Calculated properties

| Crystal | Symmetry | System | Functional | Result |
|---|---|---|---|---|
| tetragonal ordered Hf0.5Ti0.5O2 | P-421m | (001) facet, 6.2 Å thick film | PBEsol | average nearest-neighbor distance 1.845 Å; film thickness (nucleus to nucleus) 4.840 Å; minimum nearest-neighbour distance 1.795 Å |
| L12 AuCu3 | - | (111) facet, 8.6 Å thick film | PBEsol | average nearest-neighbor distance 2.574 Å; film thickness (nucleus to nucleus) 6.505 Å; minimum nearest-neighbour distance 2.549 Å |
| monoclinic Ge4Si3C | Cm | (010) facet, 5.6 Å thick film | PBEsol | average nearest-neighbor distance 2.152 Å; film thickness (nucleus to nucleus) 4.606 Å; minimum nearest-neighbour distance 1.797 Å |
| elemental silver (Ag) | - | (0001)-cut slab, approximately 14 Å thick, with Ni on the outermost Ag sites | PBE | average nearest-neighbor distance 2.763 Å; vertical distance between the top and bottom atoms 11.35 Å; shortest interatomic distance between a substituted site and the remainder of the film 2.676 Å |
| MoReS3Se | Pm | sheet, 2 layers | PBE+D3(BJ) | average nearest-neighbor distance 2.408 Å; vertical distance between the top and bottom atoms 9.521 Å; average interlayer spacing 6.081 Å |
| monoclinic YScN2 | C2/m | (010) facet, 5.0 Å thick film | PBEsol | average nearest-neighbor distance 2.152 Å; film thickness (nucleus to nucleus) 3.268 Å; minimum nearest-neighbour distance 2.024 Å |
| orthorhombic Co9Cu | Amm2 | (010) facet, 12.5 Å thick film | PBE | average nearest-neighbor distance 2.439 Å; film thickness (nucleus to nucleus) 11.12 Å; minimum nearest-neighbour distance 2.393 Å |
| rhombohedral PtAu | R-3m | (10-10) facet, 5.7 Å thick film | PBEsol | average nearest-neighbor distance 2.712 Å; film thickness (nucleus to nucleus) 4.622 Å; minimum nearest-neighbour distance 2.623 Å |
| monoclinic BiSb5Se3Te6 | Cm | 2D form, 2L | PBE+D3(BJ) | average nearest-neighbor distance 2.979 Å; vertical distance between the top and bottom atoms 17.03 Å; average interlayer spacing 9.875 Å |
| cubic palladium (Pd) | Fm-3m | (111) facet, 8.9 Å thick film | PBEsol | average nearest-neighbor distance 2.737 Å; film thickness (nucleus to nucleus) 6.723 Å; minimum nearest-neighbour distance 2.733 Å |
| rhombohedral Li2BiNbO6 | R-3 | (11-20) facet, 5.3 Å thick film | PBE | average nearest-neighbor distance 1.952 Å; film thickness (nucleus to nucleus) 4.761 Å; minimum nearest-neighbour distance 1.767 Å |
| tetragonal Ca3BN3 | P4/mmm | (110) facet, 10.1 Å thick film | PBE | average nearest-neighbor distance 1.892 Å; film thickness (nucleus to nucleus) 7.586 Å; minimum nearest-neighbour distance 1.355 Å |
| monoclinic GaAl6 | C2/m | (100) facet, 4.7 Å thick film | PBEsol | average nearest-neighbor distance 2.778 Å; film thickness (nucleus to nucleus) 3.803 Å; minimum nearest-neighbour distance 2.759 Å |
| cubic lanthanum hexaboride (LaB6) | Pm-3m | (111) facet, 7.2 Å thick film | PBEsol | average nearest-neighbor distance 1.827 Å; film thickness (nucleus to nucleus) 5.533 Å; minimum nearest-neighbour distance 1.619 Å |
| Al5PAs4 | I-4m2 | (100) surface, 4.0 Å film | PBEsol | average nearest-neighbor distance 2.372 Å; film thickness (nucleus to nucleus) 2.827 Å; minimum nearest-neighbour distance 2.294 Å |
| monoclinic VMoGe4 | P21/m | (100) facet, 12.6 Å thick film | PBEsol | average nearest-neighbor distance 2.549 Å; film thickness (nucleus to nucleus) 11.58 Å; minimum nearest-neighbour distance 2.489 Å |
| trigonal NiCuIn | P3m1 | (11-20) facet, 4.2 Å thick film | PBE | average nearest-neighbor distance 2.574 Å; film thickness (nucleus to nucleus) 3.035 Å; minimum nearest-neighbour distance 2.555 Å |
| thortveitite-type magnesium pyroarsenate | - | (110) facet, 5.1 Å thick film | PBEsol | average nearest-neighbor distance 1.748 Å; film thickness (nucleus to nucleus) 4.248 Å; minimum nearest-neighbour distance 1.674 Å |
| NbV | - | (010) film, about 14 Å thick ({110} on the underlying cubic axes), with Ti for the outermost V | PBE | average nearest-neighbor distance 2.670 Å; vertical distance between the top and bottom atoms 11.68 Å; shortest interatomic distance between a substituted site and the remainder of the film 2.672 Å |
| cubic tin(IV) sulfide (SnS2) | Fd-3m | (001) facet, 10.3 Å thick film | PBEsol | average nearest-neighbor distance 2.522 Å; film thickness (nucleus to nucleus) 8.251 Å; minimum nearest-neighbour distance 2.464 Å |
| trigonal ferrous iodide (FeI2) | P-3m1 | 2D form, 3L | rVV10 | average nearest-neighbor distance 2.851 Å; vertical distance between the top and bottom atoms 16.73 Å; average interlayer spacing 6.726 Å |
| Pd2SiGe | Pmc21 | (010) surface, 18.5 Å film | PBEsol | average nearest-neighbor distance 2.437 Å; film thickness (nucleus to nucleus) 17.25 Å; minimum nearest-neighbour distance 2.348 Å |
| HfMoN2 | P-6m2 | (11-20) surface, 7.2 Å film | PBEsol | average nearest-neighbor distance 2.037 Å; film thickness (nucleus to nucleus) 6.118 Å; minimum nearest-neighbour distance 2.001 Å |
| AlN | Fm-3m | (110) surface, 4.3 Å film | PBE | average nearest-neighbor distance 2.001 Å; film thickness (nucleus to nucleus) 2.814 Å; minimum nearest-neighbour distance 1.987 Å |
| barium monosilicide (BaSi) | - | (100)-cut slab, approximately 8 Å thick, with Sr on the outermost Ba sites | PBE | average nearest-neighbor distance 2.885 Å; vertical distance between the top and bottom atoms 4.682 Å; shortest interatomic distance between a substituted site and the remainder of the film 3.278 Å |
| Pb2STe | P3m1 | (11-20) surface, 6.5 Å film | PBEsol | average nearest-neighbor distance 2.766 Å; film thickness (nucleus to nucleus) 4.577 Å; minimum nearest-neighbour distance 2.536 Å |
| tiemannite (mercuric selenide) | - | (110) facet, 13.0 Å thick film | r²SCAN | average nearest-neighbor distance 2.605 Å; film thickness (nucleus to nucleus) 11.36 Å; minimum nearest-neighbour distance 2.604 Å |
| tetragonal IrPtO4 | P-421m | (100) facet, 6.9 Å thick film | PBE | average nearest-neighbor distance 1.965 Å; film thickness (nucleus to nucleus) 6.708 Å; minimum nearest-neighbour distance 1.930 Å |
| B2 PtAl | Pm-3m | (110) surface, 8.7 Å film | PBEsol | average nearest-neighbor distance 2.571 Å; film thickness (nucleus to nucleus) 6.574 Å; minimum nearest-neighbour distance 2.509 Å |
| SnSiO4 | P-421m | (100) surface, 4.4 Å film | LDA | average nearest-neighbor distance 1.685 Å; film thickness (nucleus to nucleus) 3.994 Å; minimum nearest-neighbour distance 1.623 Å |
| monoclinic Ga2S3 | Cc | (010) surface, 6.4 Å film | PBEsol | average nearest-neighbor distance 2.265 Å; film thickness (nucleus to nucleus) 5.038 Å; minimum nearest-neighbour distance 2.198 Å |
| tetragonal Ag2InAlSe4 | I-4 | (100) facet, 15.0 Å thick film | PBEsol | average nearest-neighbor distance 2.454 Å; film thickness (nucleus to nucleus) 15.37 Å; minimum nearest-neighbour distance 2.275 Å |